| Formula | Case | Functional | Remark | Result |
|---|---|---|---|---|
| the reaction CH3OH* → CH2OH* + H* on Ru(0001) | - | harmonic transition-state theory on r2SCAN+rVV10//rev-vdW-DF2 | the same calculation in rev-vdW-DF2 missed its lab check on barriers | log10 k_fwd (s⁻¹) at 200 °C 6.7; log10 k_fwd (s⁻¹) at 300 °C 7.6; log10 k_fwd (s⁻¹) at 400 °C 8.3; lg(k_rev/s⁻¹) at 300 °C, site-normalised, unit coverages 4.5; log10 of the reactive sticking coefficient at 300 °C -0.9 |
| surface reaction RhCl(CO)2(ads) + O(ads) → RhCl(CO)(ads) + CO2(ads) on Rh(111) bearing 9.9 preadsorbed O per nm² | 1.01 nm² cell | harmonic transition-state theory on r2SCAN+rVV10//rev-vdW-DF2 | the same calculation in rev-vdW-DF2 missed its lab check on clean surfaces' barriers; the layer rearranges into a higher form than its reference, and a lower one may exist; the search may have missed a lower arrangement of the layer; the barrier may be too low, as DFT didn't follow the whole path; DFT didn't follow the whole path; the slab's lower magnetic state isn't used; may be too fast, as any rise to the separated fragments isn't counted | common logarithm of the rate constant of the forward reaction in s⁻¹ per site, at 200 °C and unit coverages 0.4; common logarithm of the rate constant of the forward reaction in s⁻¹ per site, at 300 °C and unit coverages 2.7; common logarithm of the rate constant of the forward reaction in s⁻¹ per site, at 400 °C and unit coverages 4.2 |
| elementary step NH3* → NH2* + H* on (CH3)3CN-covered Mo(110) with 2.9 preadsorbed (CH3)3CN per nm² | 1.75 nm² cell | harmonic transition-state theory on optB88-vdW//rev-vdW-DF2 | the same calculation in rev-vdW-DF2 missed its lab check on clean surfaces' barriers | log10 k_fwd (s⁻¹) at 200 °C 6.7; log10 k_fwd (s⁻¹) at 300 °C 7.7; log10 k_fwd (s⁻¹) at 400 °C 8.4; lg(k_rev/s⁻¹) at 300 °C, site-normalised, unit coverages -1.5 |
| SiHCl* decomposition to SiH* + Cl* on the Si termination of C49-TiSi2(021) in the a < c < b cell setting | - | harmonic transition-state theory on r2SCAN+rVV10//rev-vdW-DF2 | the same calculation in rev-vdW-DF2 missed its lab check on barriers | log10 k_fwd (s⁻¹) at 200 °C 8.7; log10 k_fwd (s⁻¹) at 300 °C 9.4; log10 k_fwd (s⁻¹) at 400 °C 9.9; lg(k_rev/s⁻¹) at 300 °C, site-normalised, unit coverages 3.7 |
| reaction Ir(EtCp)(cod)* → Ir(EtCp)* + cod* on Ir(111) precovered with 7.4 O per nm² | 1.61 nm² cell, cod: 1,5-cyclooctadiene | harmonic transition-state theory on rev-vdW-DF2 | this method missed its lab check on clean surfaces' barriers; includes a transfer of charge that depends on the cell, and is probably overstated; DFT didn't follow the whole path; may be too fast, as any rise to the separated fragments isn't counted | log10 k_fwd (s⁻¹) at 200 °C -5.7; log10 k_fwd (s⁻¹) at 300 °C -2.3; log10 k_fwd (s⁻¹) at 400 °C 0.0 |
| Ti(NH2)Br3* dissociation into TiBr3* and NH2* on the N/Ti-terminated TiN(100) surface | - | harmonic transition-state theory on rev-vdW-DF2 | this method missed its lab check on barriers | log10 k_fwd (s⁻¹) at 200 °C -4.4; log10 k_fwd (s⁻¹) at 300 °C -1.2; log10 k_fwd (s⁻¹) at 400 °C 1.0; lg(k_rev/s⁻¹) at 300 °C, site-normalised, unit coverages 11.0 |